DFT results

Crystal & System & Theory & Remark & log10 of the thermal desorption rate constant k_des in s⁻¹ at 200 °C & log10 of the thermal desorption rate constant k_des in s⁻¹ at 300 °C & log10 of the thermal desorption rate constant k_des in s⁻¹ at 400 °C \\
\hline
Al(C2H5)2Cp adsorbed on Al-terminated NiAl(100) & - & detailed balance with unit sticking on rev-vdW-DF2 & this method missed its lab check on binding energies; an adsorbate's ring lies on the surface, and has nearly left its metal & -11.0 & -5.5 & -1.7 \\
CH2CCHNH2 adsorbed on Al/Cu-terminated θ-CuAl2(101) & - & detailed balance with unit sticking on optB88-vdW//rev-vdW-DF2 & the same calculation in rev-vdW-DF2 missed its lab check on binding energies & -3.5 & 0.4 & 3.2 \\
Al(dmap)Cl2 adsorbed on Al/Cu-terminated η2-CuAl(001) (axes b < c < a) & dmap: 1-dimethylamino-2-propoxide & detailed balance with unit sticking on rev-vdW-DF2 & this method missed its lab check on binding energies & -2.1 & 1.4 & 3.9 \\
Al(CH3)Cl2 adsorbed on Al-terminated D023-ZrAl3(110) & - & detailed balance with unit sticking on RPBE//rev-vdW-DF2 & the same calculation in rev-vdW-DF2 missed its lab check on binding energies & 6.0 & 7.8 & 9.1 \\
Al(N(CH3)2)3 on the Al termination of Ni2Al3(10-11) & - & detailed balance with unit sticking on r²SCAN+rVV10//rev-vdW-DF2 & the same calculation in rev-vdW-DF2 missed its lab check on binding energies & -15.5 & -9.5 & -5.3 \\
C6H6_ads on iridium (100) & - & detailed balance with unit sticking on r²SCAN+rVV10//rev-vdW-DF2 & the same calculation in rev-vdW-DF2 missed its lab check on binding energies & -20.5 & -13.9 & -9.3 \\